r2SCAN run on CuAu7 (Fm-3m, cubic) finished: real part of the dielectric function at 633 nm = -8.9, imaginary dielectric function ε2(633 nm) = 3.2
r2SCAN+rVV10 run on (H5O2)(BF4) (P21/c, monoclinic) finished: density of states effective mass for electrons = 0.60 m_0, CB effective density of states at room temperature = 1.2e+19 per cm³, spacing of the two lowest CBs = 1.43 eV, hole eff. mass = 16 m_0, hole DOS mass mdh = 11 m_0, Nv at room temperature = 8.9e+20 per cm³
r2SCAN run on LaCuP2 (Fmm2, orthorhombic) finished: real part of the dielectric function at 633 nm = 10, imaginary dielectric function ε2(633 nm) = 12
r2SCAN+U+rVV10 shifted to the HSE06 gap run on KMnBr2Cl (P4/mmm, tetragonal) finished: long-wavelength index of refraction = 1.82, optical dielectric constant = 3.29, refractive index at 589 nm = 1.86, long-wavelength birefringence = 0.037, birefringence value (Δn) at λ = 589 nm = 0.044, Abbe number = 28
r2SCAN run on CaScCu4 (F-43m) finished: g(EF) = 0.59 per eV per atom
r2SCAN+rVV10 run on SrCa2InO (P4/mmm, tetragonal) finished: average Bader volume per Sr atom = 19.9 Å³, average Bader volume per Ca atom = 15.4 Å³, average Bader volume per In atom = 54.2 Å³, average Bader volume per O atom = 16.9 Å³
r2SCAN+rVV10 run on Al2Te5 (I4/m, tetragonal) finished: rigidity modulus = 20.6 GPa, elastic modulus = 47.8 GPa, Poisson's ratio = 0.16, ρ = 5.16 g/cm³, inverse volume compressibility = 22.4 GPa, elastic anisotropy (universal index) = 0.35
r2SCAN run on NaGd2OsO6 (P21/c) finished: hole effective mass along b = 2.8 m_0, effective mass of holes at 21° to the bc-plane normal = 3.6 m_0
r2SCAN run on La3Ni4Si2 (C2/m) (remark: metallic, and in good metals electrons carry most of the heat) finished: ratio of bulk to shear moduli (K/G) = 3.02, P-wave velocity VP = 4.20 km/s, shear sound velocity = 2.01 km/s, average sound speed v_avg = 2.27 km/s, Debye temperature θD = 250 K, κ_min = 0.63 W/(m K)
HSE06 run on C8H4CuN4NiS4 (P42/mmc) finished: magnitude of the largest Cu magnetic moment within atomic spheres = 0.69 μ_B
r2SCAN run on ScIr5P (P4/mmm) finished: formation enthalpy = -0.55 eV atom⁻¹
r2SCAN+U+rVV10 run on Cr2VI6 (C2/m, monoclinic) finished: in-plane mh* = 0.93 m_0, hole DOS mass mdh = 1.3 m_0, Nv at room temperature = 3.8e+19 per cm³, energy offset ΔE to the next same-spin valence band = 0.21 eV, depth of the opposite-spin valence-band top below the VBM = 1.35 eV